First-principles data

Task: estimate the PBEsol result for the point defect V_H^{×} (1-fold site) in K2AlH5 (potassium aluminum hydride) (P4/mmm) (32-atom cell).
Answer: net spin magnetisation per cell 1 μ_B and largest atomic spin magnetic moment 0.035 μ_B

Q: What does r2SCAN-L give for the point defect N_i^{×} in Mg2Ir3Zn3 intermetallic (Amm2) (24-atom cell)?
A: The mean density of states in a window of roughly ±0.4 eV centred on E_F is 0.497 states/eV per atom.

Q: What does rMS-RPBEl give for the (010) face of AuAg3 intermetallic (Cmcm) (9.9 Å film) (remark: doubtful: it includes the strain energy of another functional's geometry)?
A: The surface formation energy is 0.78 J/m2.

Task: estimate the PBEsol result for the (110) face of CrMn2Al intermetallic (P4/mmm) (6.0 Å film) (remark: doubtful).
Answer: surface formation energy 2.69 J/m2

Q: What does PBEsol give for CaTl3 intermetallic (Pm-3m)?
A: The mean density of states in a window of roughly ±0.2 eV centred on E_F is 0.548 states/eV per atom and the ⟨v_F⟩ is 8.947 10⁵ m/s.

Q: What does r2SCAN+rVV10 give for the point defect Co_Ga in Ga2S3 (gallium sulfide) (I41md) (1 in 16)?
A: The net spin magnetisation per cell is 4 μ_B and the largest atomic spin magnetic moment is 2.577 μ_B.

Q: What does r2SCAN give for the point defect Mg_Li in LiB6C (Amm2) (1 in 8)?
A: The substitution energy E_sub is 1.73 eV.

Q: What does r2SCAN-L give for the point defect Ru_Ir^{×} (site 3 of 3) in RuIr3 intermetallic (C2/m) (32-atom cell)?
A: The mean density of states in a window of roughly ±0.4 eV centred on E_F is 0.941 states/eV per atom.

Task: estimate the LDA result for a (100) film of HgTlCl (mercury thallium chloride) (about 9 Å thick (on the ordered crystal's own axes), with Br for the outermost Cl).
Answer: calculated min. direct gap 1.730 eV

Q: What does PBEsol give for the (010) surface of BaCuCrTe3 (P21/m) (10.5 Å film)?
A: The vacuum work function is 3.83 eV.

Task: estimate the HSE06 result for the (110) face of Fe2Ir intermetallic (C2/m) (5.3 Å film) (remark: doubtful: it includes the strain energy of another functional's geometry).
Answer: surface formation energy 2.44 J/m2

Task: estimate the HSE06 result for the (100) face of CuIn intermetallic (I4/m) (4.7 Å film).
Answer: vacuum work function 4.16 eV